Calculated properties

## 3C-SiC (F-43m), vacancy of Si, net spin 1 μB at charge +1 and 0 μB at charge 0
HSE06 results
remark: the same atoms are lower as another defect; may be a broken-symmetry spin state; the spin is unsure; such values missed their lab check
FWHM at 0 K of the luminescence from electron capture by a centre of charge +1: 0.35 eV

## TiAlN2 (I4_1/amd), Mo diffusing interstitially, chemically ordered alloy
HSE06 on r2SCAN geometries results
remark: not checked against measurements; a lower path may be missing; a hybrid on so coarse a k-mesh is unreliable in a metal
migration barrier in all three dimensions: 2.23 eV

## amorphous HfO2 surface with an OH density of 6.7 nm⁻², reaction MoO2Cl2 → MoO2Cl* + Cl* at a full inhibitor layer of butylphosphonic acid (bound by BuPO3H2 + OH* → PC4H10O3* + H2O; 3.3 per nm²), less one molecule per cell,, surface cell area 1.19 nm²
r2SCAN+rVV10 results
remark: one patch of a glass that a learned potential made
transition-state Bader charge of the reacting O atom: -1.28 e
transition-state Bader charge of the reacting Hf atom: 2.69 e
transition-state Bader charge of the reacting Mo atom: 2.60 e
transition-state Bader charge of the reacting Cl atom: -0.69 e

## vapor-phase elimination of atomic Cl from MnOCl2 to give MnOCl
CCSD(T)//ωB97X-D3(BJ) results
remark: not checked against measurements; some of this molecule's thresholds have a large triples correction; spin-contaminated
D_0: 2.94 eV